DFT results

reaction Mo(CH2CHCH2)Cp(CO)2* → Mo(cyclo[CCHCHCHCH])(CH2CHCH2)(CO)2* + H* on Mo(321) precovered with 1.8 (Cp) per nm², slab cell with a surface area of 1.67 nm² by optB88-vdW//rev-vdW-DF2 (remark: the same calculation in rev-vdW-DF2 missed its lab check on clean surfaces' barriers) -> TS energy vs. gas-phase reactant -3.71 eV
reaction HI* → H* + I* on Ru(0001) precovered with 1.9 (MeCp) per nm², slab cell with a surface area of 1.59 nm² by r2SCAN+rVV10//rev-vdW-DF2 (remark: the same calculation in rev-vdW-DF2 missed its lab check on clean surfaces' barriers; any barrier to entering the layer is left out) -> TS energy vs. gas-phase reactant -0.68 eV
the reaction NbI5* → NbI4* + I* on Si-terminated NbSi2(10-12) precovered with 9.8 H per nm², 1.53 nm² cell by r2SCAN+rVV10//rev-vdW-DF2 (remark: the same calculation in rev-vdW-DF2 missed its lab check on clean surfaces' barriers; the surface itself rearranges; the layer rearranges into a higher form than its reference, and a lower one may exist; any barrier to entering the layer is left out) -> TS energy vs. gas-phase reactant -1.98 eV
H transfer from adsorbed HCOOH to the surface, leaving adsorbed HCOO, on Rh(211) already bearing 1.7 MeCp ligands per square nanometer, slab cell with a surface area of 1.78 nm² by r2SCAN+rVV10//rev-vdW-DF2 (remark: the same calculation in rev-vdW-DF2 missed its lab check on clean surfaces' barriers; the layer has a lower arrangement that the search missed; any barrier to entering the layer is left out; the slab's lower magnetic state isn't used) -> TS energy vs. gas-phase reactant -0.96 eV